According to AK13, Pb2SO5 (space group C2/m) (remark: doubtful) has a hole mass (harmonic mean over directions) of 2.262 m_e.